DFT results

formula & symmetry & system & theory & remark & result \\
\hline
bare zinc-blende ZnS(110) & - & etch step HCl(g) → Cl (on 1 Zn) + H (on 1 S), with the surface's Zn-S parted (HCl splitting its H-Cl bond, starting over Zn and S), simulation cell of 1.22 nm² & rev-vdW-DF2//r2SCAN+rVV10 & not checked against measurements & pre-reaction adsorption energy (negative = favorable) -0.53 eV; ΔE (separated reactants → product) -0.17 eV; ΔE of the same dissociation, separated reactants to lowest-energy product found, bonding not necessarily as in the equation -0.45 eV \\
ordered ZnSe$_{0.25}$S$_{0.75}$ & P$\bar{4}$3m & Pt interstitial defect, ordered alloy, chemical potentials referenced to the elemental phases & r2SCAN with HSE06 band edges & a lower state may be missing; not checked against measurements & formation energy with the Fermi level at midgap 2.30 eV; stable charge state q at midgap E$_F$ 0.00 e \\
interstitial H in amorphous SnO2 & - & charge +1, as a hydroxyl whose O is bonded to Sn at 2.09 Å, Sn at 2.25 Å, with the next O 1.69 Å from H & DFT-r2SCAN & a learned potential made the glass; this method's wavenumbers just missed their lab check & harmonic O–H stretch wavenumber 3215 cm^-1; d(O–H) 0.991 angstrom; Bader atomic charge of H 0.64 e \\
additional H atom adsorbed on the Si-terminated (112) surface of tetragonal MoSi$_2$ carrying 4.8 preadsorbed H per nm² & - & in-plane cell area 1.65 nm² & RPBE//rev-vdW-DF2 & the same calculation in rev-vdW-DF2 missed its lab check on clean surfaces & reaction energy of formation from gaseous H$_2$ -0.15 eV \\
N adsorbed on clean Ru(10$\bar{1}$0), coverage 2.2 nm⁻² & - & surface area of 0.92 nm² per cell & r2SCAN+rVV10 & r2SCAN+rVV10's magnetism here may be an artefact & average Bader charge on added N atoms coordinated to 3 Ru -0.89 e; average N–Ru bond length of added N bonded to 3 Ru 1.927 angstrom \\
bare Co(0001) & - & surface Co atom (bonded to 9 Co, and to C of the adsorbate; 0.1 Å above the adsorbate-free surface's top heavy atom; one of 3 alike) beside the adsorbed product of the step NMe2* → NMe* + CH3* (earlier: NMe2 is adsorbed alone), coverage 1.19 per nm² & PBEsol ΔSCF on r2SCAN+rVV10 geometries & its lab check passed, but had no case like this; the product may have lower forms; about the mean of a spin-split line & XPS chemical shift of Co 2p3/2 from the substrate component -0.14 eV \\
amorphous In-Ga-Zn-O (In:Ga:Zn = 1:4:1) & - & Ga atom (neighbours O at 1.81, 1.84, 1.88 and 1.98 Å; nearest metal Zn at 2.82 Å; 2.61 Å from the defect) at interstitial H (charge +1; as a hydroxyl; nearest metals Ga at 2.5 Å, Ga at 2.6 Å, Ga at 2.6 Å, Ga at 3.1 Å and Ga at 3.2 Å) & LAK on r2SCAN geometries & such values missed their lab check; a learned potential made the glass; the sign means little, as η is near 1 & nuclear quadrupole coupling constant C_Q of ⁷¹Ga -25.5 MHz; asymmetry η$_Q$ of the quadrupole coupling tensor 0.94 \\
Si$_{0.5}$Ge$_{0.5}$(100) fully covered by OH–Si–Ge–H dimers, with the adsorbates on alternating sides of the row & - & etch step (*GeH)(*Si)2Si(OH) + HF(g) + HF(g) → (*Si)2SiF(OH) + *GeH2 + HF(g) (HF breaking the Si-Ge dimer bond, with a second HF as the proton's relay), initial coordination shell of Si: O at 1.66 Å, two Si at 2.35 and 2.36 Å, Ge at 2.47 Å, rupture of the 2.47 Å bond, supercell area 1.22 nm² & transition-state theory on HSE06-D3(BJ)//r2SCAN+rVV10 & r2SCAN+rVV10 missed its lab check on barriers; a higher saddle may lie on the way; one random arrangement of the alloy & log10 k (k in s⁻¹, reaction from the adsorbed state, 25 °C) -14.5; log10 k (k in s⁻¹, reaction from the adsorbed state, 250 °C) -2.9; log10 k (k in s⁻¹, reaction from the adsorbed state, 600 °C) 3.4 \\
the gas-phase abstraction RuCl2(CO)3 + CH3 → RuCl(CO)3 + CH3Cl & - & - & transition-state theory with Eckart tunneling on r2SCAN-D4//ωB97X-D3(BJ) (ωB97X-V for some structures) & not checked against measurements & log10 of the high-pressure-limit rate constant (cm³ molecule⁻¹ s⁻¹) at 100 °C -16.4; log10 of the high-pressure-limit rate constant (cm³ molecule⁻¹ s⁻¹) at 200 °C -15.8; log10 of the high-pressure-limit rate constant (cm³ molecule⁻¹ s⁻¹) at 300 °C -15.3; log10 of the high-pressure-limit rate constant (cm³ molecule⁻¹ s⁻¹) at 400 °C -15.0 \\
a-SiO_x with x = 1.5 (simulation cell: Si$_{44}$O$_{66}$) & - & one N2 molecule, at one cell's bottleneck, in a ring of 7 Si and 7 O atoms, centred 2.27 Å from the nearest atom of the undisturbed glass, closest contact N to O 2.54 Å & r2SCAN+rVV10 & not checked against measurements; the glass is a bond-switching model; the top is approximate, as no saddle converged & permeation barrier (highest point on the lowest-barrier path through the glass, relative to the free gas) 0.94 eV; zero-point vibrational energy correction to the permeation barrier height 0.05 eV \\
single F atom inserted into amorphous Ta$_{75}$Si$_{25}$ & - & mean of the supercells, without zero-point correction & RPBE on rescaled r2SCAN geometries & not checked against measurements; a most stable site has a host atom moved to another place, and a lower one may have been missed; a learned potential made the glass & solution energy E$_s$ per dissolved atom at the energetically preferred site, from F$_2$ gas -1.80 eV \\
w-Al$_{0.67}$Sc$_{0.33}$N with 4.17% As on the anion sublattice & - & fully relaxed, one Al$_{32}$Sc$_{16}$N$_{46}$As$_2$ SQS, uniform switching through the layered hexagonal (P6_3/mmc) structure & HSE06 on r2SCAN+rVV10 geometries & - & computed band-gap energy (at the transition state) 2.54 eV \\
Ti on a grain-boundary Al site in L12 Al$_3$Sc (Σ11 symmetric tilt, plane (113), axis [1$\bar{1}$0]) & - & solute coverage of one atom per 1.11 nm² & RPBE & not checked against measurements & E$_{seg}$ at the most stable segregation site, relative to a substitutional site in bulk Al$_3$Sc (negative if bound) -0.19 eV \\
bare Pd(111) & - & O atom (bonded to C; O-C 1.14 Å; one of 3 alike) of intact adsorbed Mo(CO)6, coverage 0.95 per nm² & r2SCAN on r2SCAN+rVV10 geometries & at best metastable, as a reacted form is lower; a charge-transfer final state, so the main line may lie higher & q$_{Bader}$(O) with the core hole (hole charge included) -0.71 e; ΔN$_{Bader}$ of the adsorbate (core-hole state minus ground state, overestimates charge transfer) 0.85 \\
Mo/Cu(110) (single adatom, 3% biaxial compression) & - & - & r2SCAN+rVV10 & the adatom is metastable, as it's lower once it enters or rearranges the surface; the adatom is partly embedded, or the surface buckles under it & place-exchange energy with a surface atom -0.209 eV \\
α-cristobalite SiO$_2$(101) surface with 4.9 single silanol groups per nm² & - & band of the Si-O stretch of OH bonded to Si (mixed with the motion of the slab's own bonds; bend of OH bonded to Hf and Si; 5 modes per cell) at the reacting site after the step O-H* + Hf(OMe)4 → O-Hf(OMe)3* + MeOH, in-plane cell area of 1.6 nm² & rev-vdW-DF2 & such values missed their lab check in r2SCAN+rVV10; the product may have lower forms & harmonic vibrational frequency (intensity-weighted average) 947 cm^-1 \\
interstitial C near the interface of Al2O3 on 4H-SiC(0001) & - & 1.0 Å into the amorphous Al2O3 from interface 1, the Si face, (0001), of 4H-SiC against Al2O3, bonded to 1 O + 1 Si at charge +2, bonded to 1 Al + 1 H + 1 O + 1 Si at charge -2 & DFT-HSE06 & one site in one model & net magnetic moment (spin only) in charge state 0 0.00 μ_B; length of the shortest bond formed by the C atom, with O, charge state 0 1.250 angstrom; IAO-based partial atomic charge on C at total charge 0 -0.12 e \\
α-Al$_2$O$_3$ & R$\bar{3}$c & Ag interstitial defect, charge +2, spin 1/2, about Ci symmetry, nucleus: O with 4 Al at 1.84 to 1.98 Å, 4.63 Å from the atom with the most spin, mean of 2 alike & PBEsol on HSE06 geometries & - & isotropic ¹⁷O hyperfine constant A$_{iso}$ -2.09 MHz; anisotropic ¹⁷O hyperfine coupling constant b (A∥ = a + 2b) -1.44 MHz; electric quadrupole interaction constant eQV_zz/h of O-17 2.18 MHz; ∫(ρ↑ − ρ↓) dV over the atom's Voronoi cell 0.008 electrons \\
C2H5 adsorbed on Ir(111) precovered with 2.5 Me-amd per nm² & - & 1.61 nm² cell, Me-amd: N,N'-dimethylacetamidinate & optB88-vdW//rev-vdW-DF2 & the same calculation in rev-vdW-DF2 missed its lab check on clean surfaces & formation energy with CH$_4$(g) and H$_2$(g) as reference states 0.73 eV \\
AlAs & - & As monovacancy, net spin moment: 0 μB for charge +1, 1 μB for charge 0 & DFT-HSE06 & one charge is never the lowest (negative U) & charge-state transition level (1+/0) referenced to the VBM 1.37 eV; charge-state transition level (1+/0) under the CBM 0.71 eV \\
transition state of the gas-phase ligand exchange Rh(hfac)(CO)2 + SiH2Cl2 → RhH(CO)2 + SiHCl2OC(CF3)(CHC(CF3)(O)) & - & singlet path; hfac: hexafluoroacetylacetonate & ωB97X-D3(BJ) & - & imaginary-mode wavenumber (magnitude) 34 cm^-1; length of the extra rhodium-silicon bond connecting the two reaction partners 2.98 angstrom; Rh–Si Mayer BO (additional inter-reactant bond) 0.18; Hirshfeld charge of the first reactant fragment 0.17 e \\
α-PdCl$_2$(110) surface & - & reaction Pd(PMe3)2* + 2 Cl* → Pd vacancy + PdCl2(PMe3)2(g) at a top Pd atom (originally bonded to 4 Cl), surface area of 1.55 nm² per cell & RPBE//r2SCAN+rVV10 & not checked against measurements; a state may be metastable & etch product desorption energy 0.07 eV \\
amorphous InZnO_x (In/Zn = 5/1) & - & In atom (neighbours O at 2.02, 2.07, 2.09 and 2.13 Å; nearest metal In at 3.20 Å; 3.0 Å from the defect) at interstitial H (charge +1; as a hydroxyl; nearest metals Zn at 2.4 Å, In at 2.7 Å, In at 2.8 Å, In at 3.0 Å and In at 3.5 Å) & DFT-r2SCAN & not checked against measurements; a learned potential made the glass; without the cell's charged background, about 0.2 eV higher per unit of positive charge; with the core hole its sign may differ & In 1s BE shift (initial state only) vs. mean In BE of the defect-free film 0.41 eV; initial-state In 1s core-level binding energy shift relative to the same atom in the defect-free structure 0.77 eV \\
reaction of the OH⁻ anion with SiF$_3$–OSi(OH)$_3$ (model compound for SiO$_2$) that cleaves the Si–O linkage in water & - & associative attack at 1 molar etchant, with 6 more water molecules included explicitly & ωB97M-V/SMD//B3LYP-D4 & this method missed its lab check & electronic part (gas phase) of the Gibbs activation barrier at 25 °C 118.7 kJ mol⁻¹; contribution of implicit solvation to the free energy of activation at 25 °C -62.6 kJ mol⁻¹; zero-point energy contribution to the Gibbs free energy of activation at 25 °C -4.5 kJ mol⁻¹; thermal enthalpy component of the free energy barrier at 25 °C -4.1 kJ mol⁻¹; entropy term (-TΔS) of the free energy barrier at 25 °C 9.6 kJ mol⁻¹ \\